First-principles data

O monovacancy next to 2 La substituted for 2 Hf near the interface of amorphous SiO₂ capped with amorphous HfO₂, 2.7 Å into the a-HfO₂ from interface 1; HSE (remark: one site in one model; includes a wider rearrangement of the stack; a lower structure may be missing; a hybrid's energy for a metal is a doubtful reference; not checked against measurements); passivation reaction energy (negative if exothermic) exchanging atoms with double hcp La and hcp Hf (Fermi level at mid-gap of amorphous HfO2) -0.40 eV